formula & symmetry & theory & result & observed \\
\hline
orthorhombic CaPtCd & #62 & r2SCAN & volumetric mass density 8.73 g/cm³; formation energy ΔE_cp relative to the most competing phases -20 meV atom⁻¹; E_coh 3.74 eV/atom; electronic DOS g(E_F) 0.34 per eV per atom & - \\
pyrochlore Lu2Ge2O7 & Fd-3m & r2SCAN+U & volumetric mass density 8.53 g/cm³; formation energy ΔE_cp relative to the most competing phases -41 meV atom⁻¹ & - \\
hexagonal Ti4AsN3 & #194 & r2SCAN & volumetric mass density 5.79 g/cm³; formation energy ΔE_cp relative to the most competing phases 69 meV atom⁻¹; E_coh 6.15 eV/atom; electronic DOS g(E_F) 0.31 per eV per atom & - \\
Mg2Ge3O8 & P63mc & r2SCAN & volumetric mass density 4.91 g/cm³; formation energy ΔE_cp relative to the most competing phases 55 meV atom⁻¹; E_coh 5.08 eV/atom & - \\
tetragonal LaNbSi & #129 & vdW-DF-cx & volumetric mass density 6.46 g/cm³; formation energy ΔE_cp relative to the most competing phases 43 meV atom⁻¹; electronic DOS g(E_F) 0.67 per eV per atom & - \\
rhombohedral HfZr3C4 & #166 & r2SCAN & volumetric mass density 8.03 g/cm³; formation energy ΔE_cp relative to the most competing phases 2 meV atom⁻¹; E_coh 7.76 eV/atom; electronic DOS g(E_F) 0.12 per eV per atom & - \\
monoclinic CuBr2 (copper dibromide) & #12 & r2SCAN+rVV10 & volumetric mass density 4.93 g/cm³; formation energy ΔE_cp relative to the most competing phases -87 meV atom⁻¹; E_coh 2.79 eV/atom & density 4.71 g/cm³ (293 K), cohesive energy 2.27 eV per atom (heats of formation) \\
BaAl2O4 & P6322 & r2SCAN+rVV10 & volumetric mass density 4.11 g/cm³; formation energy ΔE_cp relative to the most competing phases -13 meV atom⁻¹; E_coh 6.38 eV/atom & BaAl2O4 (P63): density 3.99 g/cm³ \\
monoclinic Gd5S7 & #12 & r2SCAN+rVV10 & volumetric mass density 5.99 g/cm³; formation energy ΔE_cp relative to the most competing phases 5 meV atom⁻¹; E_coh 5.96 eV/atom; electronic DOS g(E_F) 0.14 per eV per atom & - \\
monoclinic Ag4TeSe2 & #12 & r2SCAN & volumetric mass density 6.89 g/cm³; formation energy ΔE_cp relative to the most competing phases 62 meV atom⁻¹; E_coh 2.74 eV/atom & - \\
orthorhombic SbO2(OH) & #43 & r2SCAN & volumetric mass density 4.05 g/cm³; formation energy ΔE_cp relative to the most competing phases 25 meV atom⁻¹; E_coh 3.96 eV/atom & - \\
Pt5Ag7 & P-3m1 & vdW-DF3-opt2 & volumetric mass density 14.84 g/cm³; formation energy ΔE_cp relative to the most competing phases 0 meV atom⁻¹; electronic DOS g(E_F) 0.40 per eV per atom & - \\
monoclinic In2Te2S & #9 & r2SCAN+rVV10 & volumetric mass density 5.21 g/cm³; formation energy ΔE_cp relative to the most competing phases 42 meV atom⁻¹; E_coh 3.17 eV/atom & - \\
orthorhombic LaMg4Pd & #63 & r2SCAN & volumetric mass density 3.95 g/cm³; formation energy ΔE_cp relative to the most competing phases 42 meV atom⁻¹; E_coh 2.82 eV/atom; electronic DOS g(E_F) 0.75 per eV per atom & - \\
BaBS3 & P21/c & r2SCAN+rVV10 & volumetric mass density 2.95 g/cm³; formation energy ΔE_cp relative to the most competing phases 94 meV atom⁻¹; E_coh 4.78 eV/atom & - \\
tetragonal KNi2Se2 & #139 & revTPSS & volumetric mass density 5.30 g/cm³; electronic DOS g(E_F) 0.53 per eV per atom & - \\